DFT results

When interstitial Sc in diamond cubic Si (Fd-3m) (charge +2, spin 1/2, about C3v symmetry, nucleus: Si with 4 Si at 2.35 Å, 5.97 Å from the atom with the most spin, mean of 3 alike) is calculated with DD-PBE0 on HSE06 geometries (remark: the isotropic part lacks core polarization), the isotropic ²⁹Si hyperfine coupling a is -14.3 MHz and the axial ²⁹Si hyperfine coupling b (A∥ = a + 2b) is -0.61 MHz.

When a defect pair of a vacancy on the N sublattice and the H interstitial (V_N–H_i) in β-N4Si3 (No. 176) (charge -3, spin 1/2, on the N site with 3 Si at a mean 1.74 Å, about Cs symmetry, nucleus: Si with 3 N at 1.83 Å and 1 Si at 2.38 Å, 2.38 Å from the atom with the most spin, mean of 2 alike) is calculated with r2SCAN on HSE06 geometries (remark: the isotropic part lacks core polarization), the isotropic ²⁹Si hyperfine coupling a is -77.5 MHz and the axial ²⁹Si hyperfine coupling b (A∥ = a + 2b) is -20.3 MHz.

When a F substitutional on C (FC) in 4H-CSi (4H polytype, charge 0, spin 1/2, on the quasi-cubic site of C, about Cs symmetry, nucleus: Si with 4 C at 1.87 to 1.89 Å, 3.33 Å from the atom with the most spin) is calculated with HSE06 hybrid DFT (remark: the isotropic part lacks core polarization), the isotropic ²⁹Si hyperfine coupling a is -41.4 MHz and the axial ²⁹Si hyperfine coupling b (A∥ = a + 2b) is -3.64 MHz.